## Nb(N(CH3)2)5 → Nb(N(CH3)2)4 + N(CH3)2 (all species adsorbed, NbSi2(10-12), Si termination)
RPBE//rev-vdW-DF2 results
remark: this method puts whole depositions too far uphill
reaction energy (each species adsorbed separately): -1.41 eV

## surface reaction IrF_ads → Ir_ads + F_ads on the Si termination of IrSi(011) (cell parameters b < a < c)
optB88-vdW//rev-vdW-DF2 results
remark: this method puts whole depositions too far uphill
reaction energy (each species adsorbed separately): -1.05 eV

## gas-phase unimolecular decomposition of the FeF2(CO)3 cation to FeF(CO)3 + F⁺
ωB97M-V//ωB97X-D3(BJ) results
remark: not checked against measurements; far from the other functionals; a ground state's spin is unsure
dissociation energy at 0 K: 12.79 eV

## LaScO3 perovskite, epitaxial (111) film, -2% in-plane biaxial strain, P21/c symmetry, axes a_pc ≤ b_pc ≤ c_pc
DFT (LDA) results
remark: the same calculation in PBEsol on the r2SCAN+rVV10 structure missed its lab check
optical permittivity along a: 5.02
optical permittivity along b: 5.17
optical permittivity along c: 5.17

## a free-standing (111) film of 3 cation layers cut from polar orthorhombic (Pca21) Hf0.5Zr0.5O2, polar axis c, Hf and Zr in alternate planes, bare
r²SCAN+rVV10 results
remark: this method missed its lab check
change from the bulk in the spacing between cation layers 1 and 2 (counted from the polarization's positive face): -1.0 %
change from the bulk in the spacing between cation layers 2 and 3 (counted from the polarization's positive face): 0.1 %

## In-O bond breaking by acid hydrolysis (H3O⁺, aqueous) in the InF2(H2O)-OIn(OH)2(H2O) cluster model of In2O3, with 3 extra water molecules treated explicitly, 1 mol L⁻¹ etchant, via hydrolysis
r²SCAN-D4/SMD//B3LYP-D4 results
remark: this method missed its lab check; the change with temperature is unreliable; the metal has fewer neighbors than in many solids, so may react far more easily than its film; the metal may hold too few waters; ωB97M-V's barriers on metals are below measured ones; forms with a further bridge, which can be much lower, were left out
log10 of the Eyring rate per bond in s⁻¹ (80 °C, 1 mol/L of etchant): 5.6
log10 of the Eyring rate per bond in s⁻¹ (160 °C, 1 mol/L of etchant): 6.7

## Si(100)-(2×1), with one H on each dimer atom, then modified (H replaced by F: 0.8 per nm²), recoil ejection of F from the surface, kick along the outward normal to the F atom, which has 1 F-Si bond to the surface and is outermost, 1.18 nm² cell at 0 K
RPBE on r²SCAN geometries results
remark: the same calculation in r2SCAN missed its lab check on differences between elements' cohesive energies
frozen-atom removal energy (to take neutral F far away with every atom frozen): 5.60 eV

## CH3CH(CH3)OH* → CH3CH(CH2)OH* + H* on EtCp-precovered Ru(0001) (1.9 EtCp/nm²), supercell area of 1.59 nm²
rev-vdW-DF2 results
remark: this method missed its lab check on clean surfaces' barriers; the clean surface's cell may differ in width
energy of the transition state less that on the clean surface, both relative to the gas: 0.42 eV

## bare Cu(111) slab, C atom (bonded to H, 2 C and Hf; one of 5 alike) of intact adsorbed HfCp(NMe2)3, coverage 0.67 × 10¹⁴ cm⁻²
r²SCAN on r²SCAN+rVV10 geometries results
remark: a charge-transfer final state, so the main line may lie higher
Bader charge of C (with the core hole, counting its charge): -1.28 e
adsorbate's gain of Bader electrons with the core hole (which overstates the charge transfer): 0.72

## tetragonal (P42/nmc) ZrO2 with Al on 12.5% of the cation sites, Si on 6.25% of the cation sites and compensating vacancies on 3.12% of the O sites, stress-free, one quasi-random Zr26Al4Si2O62 cell
DFT-PBEsol results
remark: not checked against measurements
mean optical permittivity: 5.15

## tetragonal (P42/nmc) ZrO2 with Ba on 3.12% of the cation sites and compensating vacancies on 1.56% of the O sites, clamped to the polar phase's (111) plane at 0% biaxial strain, in its own lowest orientation, one quasi-random Zr31BaO63 cell
DFT-r2SCAN results
remark: not checked against measurements
shortest edge of the pseudocubic cell: 5.123 Å
middle edge of the pseudocubic cell: 5.123 Å
longest edge of the pseudocubic cell: 5.243 Å

## wurtzite GaN with 16.7% B on the cation sublattice, (0001) film, -1% biaxial strain, one Ga40B8N48 SQS, lowest-barrier unconstrained switching path found, 48 f.u.
HSE06 on r²SCAN+rVV10 geometries results
remark: not checked against measurements
switching barrier: 104.6 meV per formula unit

## one Ta atom on defect-free freestanding single-layer 1H-MoTe2
RPBE on r²SCAN+rVV10 geometries results
remark: not checked against measurements; the top is a crossing of two electronic states; assumes that the spin changes freely
barrier to pass through the sheet from its deepest site: 3.97 eV

## gas-phase dissociation TiCpBr → TiCp + Br
PBE0-D3(BJ)//ωB97X-D3(BJ) results
remark: not checked against measurements; a ground state's spin is unsure
bond dissociation energy at 0 K: 4.84 eV

## β-Si3N4 in P63/m, Bi on Si's site, in its lowest form at each charge
DFT-HSE06 results
remark: the supercell may bias an open shell's anisotropy; not checked against measurements
slope of the formation energy with tensile biaxial strain in the (001) plane (charge -2, Fermi level at the valence band top): -410 meV/%
slope of the formation energy with tensile strain under uniaxial stress along [100] (charge -2, Fermi level at the valence band top, minimum over orientations): -269 meV/%
slope of the formation energy with tensile strain under uniaxial stress along [100] (charge -2, Fermi level at the valence band top, maximum over orientations): -2 meV/%

## bare RuAl(110), C atom (bonded to 3 H and C) of intact adsorbed BuSH, coverage 1.00 per nm²
PBEsol ΔSCF on r²SCAN+rVV10 geometries results
remark: its lab check passed, but had no case like this; at best metastable, as a reacted form is lower
core-level C 1s binding energy (from the Fermi level, calibrated to one measured line): 284.47 eV

## a-Ta2O5 with an OH site density of 4.7 sites/nm², reaction [C6H5N]H* + Hf(NMe2)4 → [C6H5N]Hf(NMe2)3* + HNMe2 (Hf(NMe2)4 = tetrakis(dimethylamido)hafnium) at a full inhibitor layer of aniline (bound by aniline + OH* → C6H6N* + H2O; 3.9 per nm²), surface cell area 1.27 nm²
optB88-vdW//r²SCAN+rVV10 results
remark: not checked against measurements; from a constrained structure, not a true saddle; one patch of a glass that a learned potential made; the slab has a lower form
transition-state energy (relative to the separated reactants): 0.41 eV
activation barrier (from the adsorbed state): 1.42 eV

## HfF4(100) with a single HfF4 unit added, reaction Hf(CH3)* + 3 F* → HfF3(CH3)(g) at the added Hf atom (originally bonded to 6 F), 1.52 nm² supercell
RPBE//r²SCAN+rVV10 results
remark: not checked against measurements
desorption energy of the etch product: -0.28 eV

## InGaZnO4 in P2/m, No. 10, magnesium-oxygen pair (Mg_Zn–O_i), Ga and Zn ordered in rows, charge +1, spin 1/2, about Cs symmetry, nucleus: Ga with 5 O at 1.87 to 2.14 Å, 4.49 Å from the atom with the most spin, mean of 2 alike
DD-PBE0 on HSE06 geometries results
remark: the isotropic part lacks core polarization
isotropic ⁶⁹Ga hyperfine coupling a: -5.44 MHz
axial ⁶⁹Ga hyperfine coupling b (A∥ = a + 2b): 0.39 MHz

## isolated neutral P–La atom pair, lowest-energy spin-unrestricted solution found
scalar-relativistic r²SCAN results
expectation value of S² (0.6 Å apart): 2.01
expectation value of S² (0.7 Å apart): 2.01
expectation value of S² (0.8 Å apart): 2.01
expectation value of S² (0.9 Å apart): 2.01
expectation value of S² (1 Å apart): 2.01
expectation value of S² (1.1 Å apart): 2.01

## Co-segregated Cu(111)/wz-AlN(000-1) coincidence interface, N-terminated, area per solute 0.72 nm², supercell with 13:9 surface cells, rotation angle 13.9°, in-plane strains in AlN of -2.2% and -2.2%
DFT-r2SCAN results
remark: not checked against measurements; an idealized interface, with no sites tried inside the AlN
segregation energy from a substitutional site in bulk Cu (negative if bound) (most stable site): -0.27 eV

## metal-insulator-metal stack (amorphous Al2O3, W(110) electrodes, O excess of 6.2 atoms/nm²), mean line of the regular W atoms inside the electrode in a stack
r²SCAN ΔSCF results
remark: one small model of the interface; the stack has a lower, rebuilt form
core-level W 4f7/2 binding energy (from the Fermi level, calibrated to one measured line): 31.12 eV

## an isolated pair of neutral Ge and Bi atoms, lowest electronic state found, positive if the Bi end is positive
scalar-relativistic r²SCAN results
dipole moment (0.8 Å apart): -0.50 D
dipole moment (0.9 Å apart): -0.22 D
dipole moment (1 Å apart): 0.02 D
dipole moment (1.1 Å apart): 0.28 D
dipole moment (1.2 Å apart): 0.41 D
dipole moment (1.3 Å apart): 0.46 D

## interstitial O in a heterostructure of amorphous Al2O3 between TaN(001) electrodes, depth in electrode 2.9 Å (from interface 1), sheet density 8.0×10¹³ cm⁻²
DFT-r2SCAN results
remark: one site in one model; the defect moves or rebonds away from this site; includes a wider rearrangement of the stack; not checked against measurements
formation energy at the electrode's Fermi level (against O2 molecules): -2.44 eV

## polar orthorhombic ZrO2, platinum on the zirconium site (Pt_Zr)
DFT-r2SCAN results
distance from the Pt atom to its nearest neighbour, O (charge +2): 1.89 Å
displacement of the Pt atom from the lattice site (charge +2): 0.34 Å
distance from the Pt atom to its nearest neighbour, O (charge -2): 1.98 Å
displacement of the Pt atom from the lattice site (charge -2): 0.88 Å
distance from the Pt atom to its nearest neighbour, O (charge -4): 2.02 Å
displacement of the Pt atom from the lattice site (charge -4): 1.26 Å

## BHCl adsorbed on the Rh(111) surface
rev-vdW-DF2 results
remark: this method missed its lab check
formation energy (against BH3(g), HCl(g) and H2(g)): -2.46 eV

## SiO2 on Si0.75Ge0.25(110) strained to Si, Si dangling bond (backed by three Si, a centre of the Pb family) near the interface, 0.9 Å into the Si0.75Ge0.25 from interface 1, total charge 0, reaction: Si• + H2 → Si-H + H
DFT-HSE06 results
remark: one path at one site in one model; the released atom ends up bonded, not free; the reactants have a lower arrangement; this method missed its lab check
energy of the initial state relative to the neutral dangling bond alone and H2 in the gas: 0.30 eV

## H-precovered Si0.75Ge0.25(001)-(2×1), reaction site excepted, under −1.0% epitaxial strain to match Si, reaction Ge2H6(g) → GeH3* + GeH3* (dissociative adsorption) at the two atoms of one dimer (bare Ge and bare Ge), 2.36 nm² supercell
HSE06-D3(BJ)//r²SCAN+rVV10 results
remark: not checked against measurements; one random arrangement of the alloy; other bonds change too; the product isn't quite the equation's
reaction energy (from the separated reactants to the product): -0.89 eV

## a 6-atom Ta cluster on α-cristobalite SiO2(101) with 4.9 F per nm², lowest heaped or upright form
r²SCAN+rVV10 results
shortest Ta-Ta distance within the cluster: 2.44 Å
shortest distance to a surface F atom: 2.19 Å
net Bader charge on the cluster: 1.24 e
net Hirshfeld spin moment on the cluster: 1.9 μB
adhesion energy against the free cluster frozen in this shape (positive if bound): 2.69 eV

## crystalline germanium (Fd-3m) with 6.8×10²⁰ cm⁻³ of arsenic impurities occupying 1.56% of the lattice sites, neutral dopants in a periodic supercell, lattice constants fixed at the undoped r2SCAN values, -43m site symmetry
DFT-r2SCAN results
remark: not checked against measurements
mean nearest-neighbor distance of As: 2.505 Å
displacement of As from the lattice site: 0.00 Å
mean nearest-neighbor distance of the replaced atom in the undoped host: 2.458 Å

## the reaction CH3CHO* + O* → CH3CO* + OH* on W(110)
harmonic transition-state theory on optB88-vdW//rev-vdW-DF2 results
remark: the same calculation in rev-vdW-DF2 missed its lab check on barriers
log10 of the forward rate constant in s⁻¹ (200 °C, per site at unit coverages): -3.0
log10 of the forward rate constant in s⁻¹ (300 °C, per site at unit coverages): -0.1
log10 of the forward rate constant in s⁻¹ (400 °C, per site at unit coverages): 1.9
log10 of the backward rate constant in s⁻¹ (300 °C, per site at unit coverages): 4.9

## WC in P-6m2, No. 187, freestanding 4.12-nm-thick (0001)-oriented thin film, 29 atomic layers thick, W-terminated top and bottom, current in the [1-100] direction at 300 K
PBEsol + non-self-consistent spin-orbit coupling on rescaled r²SCAN geometries results
remark: not checked against measurements
ballistic conductance per width (Fermi level shifted by -0.2 eV): 20.6 G₀/nm
ballistic conductance per width (Fermi level shifted by -0.1 eV): 19.0 G₀/nm
ballistic conductance per width (Fermi level shifted by +0.1 eV): 15.3 G₀/nm
ballistic conductance per width (Fermi level shifted by +0.2 eV): 13.6 G₀/nm